Calculated properties

| Compound | Space group | Case | Functional | Remark | Result |
|---|---|---|---|---|---|
| gaseous SiF(NMe2)3 | - | name: tris(dimethylamino)fluorosilane | binary-encounter-Bethe (BEB) theory on Hartree-Fock orbitals with an ωB97M-V threshold | not checked against measurements | total electron-impact ionization cross section at 10 eV 0.825 Å²; total electron-impact ionization cross section at 12 eV 1.83 Å²; total electron-impact ionization cross section at 15 eV 3.56 Å²; total electron-impact ionization cross section at 20 eV 8.65 Å²; total electron-impact ionization cross section at 30 eV 17.1 Å²; total electron-impact ionization cross section at 50 eV 24.6 Å² |
| aqueous hydrolysis of the silicon–nitrogen bond by H2O in silicon nitride modeled as the Si(NHSiH<sub>3</sub>)<sub>2</sub>F-NHSiH<sub>3</sub> cluster | - | associative mechanism, in pure water, 3 extra water molecules treated explicitly | DLPNO-CCSD(T)/CBS//B3LYP-D4 plus ωB97M-V/SMD solvation | this method missed its lab check; the change with temperature is unreliable; ωB97M-V's Si-N barriers are far below those from measured etch rates | log10 of the Eyring rate per bond in s⁻¹ (80 °C, in pure water) -0.6; log10 of the Eyring rate per bond in s⁻¹ (160 °C, in pure water) 0.0 |
| amorphous mixed oxide of indium, gallium and zinc in the atomic proportions 1:2:1 | - | Zn atom (bonded to 5 O; 3.34 Å from the defect) at interstitial H (charge -1; as a hydroxyl; nearest metals Ga at 2.5 Å, Ga at 2.6 Å, Ga at 2.9 Å, Ga at 3.0 Å and Zn at 3.2 Å) | LAK on r2SCAN geometries | such values missed their lab check; a learned potential made the glass; metals trap two of the electrons, and in HSE06 such forms are almost never as stable as charge +1 | quadrupole coupling C_Q of ⁶⁷Zn 17.2 MHz |
| gas-phase protolysis MoH2Cp2 + CH3OH → MoH2(CH3O)Cp + CpH | - | - | transition-state theory with Eckart tunneling on PW6B95-D3(BJ)//ωB97X-D3(BJ) | the same calculation in ωB97M-V missed its lab check on rates | log10 of the rate constant in cm³ molecule⁻¹ s⁻¹ (100 °C, high-pressure limit) -38.5; log10 of the rate constant in cm³ molecule⁻¹ s⁻¹ (200 °C, high-pressure limit) -33.4; log10 of the rate constant in cm³ molecule⁻¹ s⁻¹ (300 °C, high-pressure limit) -30.1; log10 of the rate constant in cm³ molecule⁻¹ s⁻¹ (400 °C, high-pressure limit) -27.7 |
| methylated amorphous SiO2 (a model of SiOCH), with 2.8 Si-CH3 and 1.4 OH per nm² | - | reaction O-H* + Ru(EtCp)2 → O-Ru(EtCp)* + EtCpH (Ru(EtCp)2 = bis(ethylcyclopentadienyl)ruthenium) at a full inhibitor layer of acetic acid (bound by AcOH + OH* → C2H3O2* + H2O; 0.7 per nm²), 1.45 nm² cell, gas at 10 Pa | transition-state theory on r2SCAN+rVV10 | not checked against measurements; one patch of a glass that a learned potential made; the slab may have a lower form; with estimated vibrations | Arrhenius activation energy of the reaction from the adsorbed state (250 °C) 2.28 eV; log10 of the prefactor of the reaction from the adsorbed state in s⁻¹ (250 °C) 13.2; log10 of the rate constant of the reaction from the adsorbed state in s⁻¹ (250 °C) -8.7; log10 of the reverse rate constant in s⁻¹ (250 °C) 7.6; Arrhenius activation energy of desorption of the gaseous product (250 °C) 1.43 eV; log10 of the prefactor of desorption of the gaseous product in s⁻¹ (250 °C) 19.2 |
| the reaction SiCl2I2* → SiClI2* + Cl* on Ru/Si-terminated CsCl-type RuSi(110) | - | - | optB88-vdW//rev-vdW-DF2 | not checked against measurements | reaction energy (each species adsorbed separately) -1.17 eV |
| monoclinic InGaZnO<sub>4</sub> | P2/m | P-for-O substitution, ordered cation arrangement, at the O site with 3 In and 1 Zn nearest neighbours, mean distance 2.12 Å, net magnetization 0 μB in charge state +7 and 1 μB in charge state +6, metastable structure in charge state +7 | HSE06 + one-dimensional multiphonon theory | it has rearranged away from the named sites; one charge is never the lowest (negative U); an unsure charge correction; one vibration describes it poorly; from an extrapolated curve; near or past the s-wave limit, so it only shows fast capture; such values missed their lab check badly, and real capture can be far faster | direct multiphonon capture cross-section at 300 K (electron capture at charge +7) 2.9e-13 cm²; direct multiphonon capture cross-section at 150 K (electron capture at charge +7) 1.1e-13 cm²; direct multiphonon capture cross-section at 450 K (electron capture at charge +7) 5.7e-13 cm²; direct multiphonon capture coefficient at 300 K (electron capture at charge +7) 6.9e-06 cm³/s; activation energy of the capture cross-section near 300 K (electron capture at charge +7) 0.04 eV |
| dissociation of adsorbed N<sub>2</sub> into 2 adsorbed N atoms on Ru(0001) at a F precoverage of 11.8 nm⁻² | - | slab cell with a surface area of 1.02 nm² | RPBE//rev-vdW-DF2 | - | reverse activation barrier from the separately adsorbed products 3.85 eV; energy of the transition state relative to the gas-phase reactant 4.34 eV; energy of the transition state less that on the clean surface, both relative to the gas 2.81 eV |
| borophosphosilicate glass (Si<sub>28</sub>B<sub>6</sub>P<sub>4</sub>O<sub>75</sub>, B:P:Si = 3:2:14) | - | reaction P-O + NH3 → P-NH2 + H-O of one molecule with one P-O bond, mean value for 3 representative bonds | r2SCAN+rVV10 | this method missed its lab check on reaction energies; the glass is a bond-switching model | reaction energy (from the free gas and the empty glass, negative if favourable) 0.00 eV |
| SiI<sub>2</sub>CH<sub>3</sub>(ads) on TaSi<sub>2</sub>(10-12) with Si termination | - | - | rev-vdW-DF2 | this method missed its lab check | formation energy (against CH4(g), SiH4(g), HI(g) and H2(g)) -2.48 eV |
| hexagonal Si | P6<sub>3</sub>/mmc | substitutional scandium atom occupying the silicon site at the (0001) stacking fault of type I3 (T2), defect charge of -1 | r2SCAN (VASP) | not checked against measurements; a lower structure may be missing | segregation energy (on the site nearest the fault plane, negative if bound) 0.125 eV; segregation energy (on the lowest site near the fault, negative if bound) 0.043 eV |
| H<sub>2</sub>S on Ge(100)-(2×1) with each dimer atom capped by a single H | - | associative (non-dissociative) adsorption at 0.78 nm⁻² | r2SCAN+rVV10 | not checked against measurements | adsorption energy (negative if bound) -0.22 eV |
| the aqueous cleavage of the Si-Ge bond of SiH2F-GeH3 (a cluster model of SiGe) by F⁻ | - | 3 further explicit waters, etchant at 1 mol/L, associative path | ωB97M-V/C-PCM//B3LYP-D4 | this method missed its lab check; no saddle was found, so a constrained structure stands in for it; in ωB97M-V/SMD it lies below a neighboring minimum, so is no barrier from that side | Gibbs energy of the first transition state relative to the separated reactants (Si-F forms, 25 °C) 37.4 kJ/mol |
| amorphous Al<sub>2</sub>O<sub>3</sub> surface bearing 7.2 OH groups per nm² | - | reaction O-H* + MoO2Cl2 → O-MoO2Cl* + HCl at a full inhibitor layer of 1-octanethiol (bound by OctSH + OH* → C8H17S* + H2O; 4.5 per nm²), in-plane cell area 1.11 nm² | r2SCAN+rVV10 | an unconfirmed saddle; one patch of a glass that a learned potential made; the slab has a lower form | reacting H-Cl distance at the transition state 1.37 Å; reacting Mo-O distance at the transition state 2.37 Å; reacting O-H distance at the transition state 1.66 Å; reacting Mo-Cl distance at the transition state 2.77 Å |
| gaseous C8H9 (SMILES C[CH]c1ccccc1) | - | - | ωB97M-V//ωB97X-D3(BJ) | not checked against measurements | adiabatic electron affinity 0.75 eV |
| hydroxylated monoclinic ZrO2(-111), with 4.5 bridging OH per nm² | - | band of the bend of OH bonded to Hf and Zr (the 2nd highest in wavenumber of 3 such; one mode per cell) at the reacting site after the step O-H* + HfCl4 → O-HfCl3* + HCl, 1.3 nm² cell | PBEsol | not checked against measurements; the product may have lower forms; less sure, as it couples to atoms that were held | infrared intensity (per cell, field normal to the surface) 0.0 km/mol |